Calculated properties

formula, symmetry, functional, valence-band spin splitting [meV], α (VB spin splitting) [eV Å], SOC-induced conduction-band spin splitting [meV], spin-splitting coefficient α for conduction electrons [eV Å]
ZnRa₃Ge₂O₈, P-3m1, r2SCAN with spin–orbit coupling, 0.00, 0.00, 0.00, 0.00